Calculated properties

A nearest-neighbor F_O–Sr_Hf pair in o-HfO2 (space group Pca2_1, orthorhombic) was studied in HSE06 hybrid DFT (remark: the host may rearrange around F_O–Sr_Hf(+1)), where its E_bind (positive = bound) for (F_O-Sr_Hf)^1+ from F_O^1+ + Sr_Hf^0 equals 0.55 eV.